First-principles data

crystal  system  theory  remark  result
elementary step Ru(C2H5)Cp(CO)2* → Ru(CH3CH)Cp(CO)2* + H* on the Ru(0001) surface precovered with 7.5 NH species per nm²  slab area 1.59 × 10⁻¹⁴ cm² per cell  r²SCAN+rVV10//rev-vdW-DF2  the same calculation in rev-vdW-DF2 missed its lab check on clean surfaces' barriers; the layer has a lower arrangement that the search missed; only an estimate, as no saddle converged  activation barrier relative to the adsorbed reactant 0.59 eV; ETS relative to the gas-phase reactant -1.94 eV; ΔETS relative to the clean surface (gas-phase reference for both) 1.12 eV
the reaction Ni(CH3CH(CH2)NC(CH3)NCH(CH3)CH3)* → Ni* + CH3CH(CH2)NC(CH3)NCH(CH3)CH3* on Ni/Si-terminated NiSi(010) (axes b < a < c)  -  optB88-vdW//rev-vdW-DF2  the same calculation in rev-vdW-DF2 missed its lab check; the barrier may be too low, as DFT didn't follow the whole path  activation barrier relative to the adsorbed reactant 1.13 eV
the reaction SiH2Cl2* → SiHCl2* + H* on Si-terminated CoSi2(111) precovered with 4.0 (Cp) per nm²  1.49 nm² cell  r²SCAN+rVV10//rev-vdW-DF2  the same calculation in rev-vdW-DF2 missed its lab check on clean surfaces' barriers; the layer has a lower arrangement that the search missed; the layer rearranges into a higher form than its reference, and a lower one may exist  activation barrier relative to the adsorbed reactant 1.11 eV; ETS relative to the gas-phase reactant 0.67 eV
reaction Ir(MeCp)(chd)* → Ir(MeCp)* + chd* on Ir(211)  chd: 1,3-cyclohexadiene  rev-vdW-DF2  this method missed its lab check; an adsorbate's ring lies on the surface, and has nearly left its metal; DFT didn't follow the whole path; an earlier saddle may be higher  activation barrier relative to the adsorbed reactant 0.53 eV